DFT results

[ωB97X-D3(BJ)] post-reaction complex of the ligand exchange NbH2F3 + AlH3 → NbH3F2 + AlH2F in the gas phase, singlet state: r(Al–F) for the bond made in the reaction = 1.78 Å, Al-F Mayer bond order (bond formed by the reaction) = 0.67